Computed values

Cu (space group Fm-3m), cleavage fracture on a (111) plane decorated with S_Cu substitutional defects, 6.03 S atoms/nm² (1 per 3 primitive surface cells), charge-neutral supercell, cleaved between atomic layers 2.06 Å apart by r2SCAN meta-GGA (remark: not checked against measurements) → relaxed cleavage energy (sum over both faces) 1.557 J/m²